{"formula": "a-In-Ga-O (cation ratio In:Ga = 1:5)", "case": "O atom (bonded to 1 In and 2 Ga; 3.22 Å from the defect) at an O vacancy (charge 0; the missing O was bonded to 3 Ga; nearest metals Ga at 1.5 Å, Ga at 1.7 Å, Ga at 1.9 Å, Ga at 3.6 Å and Ga at 3.6 Å)", "xc": "LAK on r2SCAN geometries", "remark": "such values missed their lab check; a learned potential made the glass", "quadrupole coupling C_Q of ¹⁷O [MHz]": 4.93}
{"formula": "amorphous In-Ga oxide (In:Ga = 1:1)", "case": "O atom (bonded to 1 In and 2 Ga; 3.05 Å from the defect) at an O vacancy (charge 0; the missing O was bonded to 1 In and 2 Ga; nearest metals Ga at 1.4 Å, In at 1.9 Å, Ga at 2.2 Å, In at 3.6 Å and Ga at 3.7 Å)", "xc": "r2SCAN meta-GGA", "remark": "such values missed their lab check; a learned potential made the glass", "quadrupole coupling C_Q of ¹⁷O [MHz]": 5.34, "field-gradient asymmetry η": 0.43}